4H-SiC, As_Si–Mg_Si, 4H polytype, charge +1, Cs symmetry, local vibrational mode: the 4th highest of 4, mostly of atoms other than the defect's Mg, in a phonon gap / r²SCAN (remark: its lab check passed, but had no case like this) / harmonic wavenumber shift Δν̃ of the ²⁶Mg-labelled defect relative to the ²⁴Mg defect: -0.8 cm⁻¹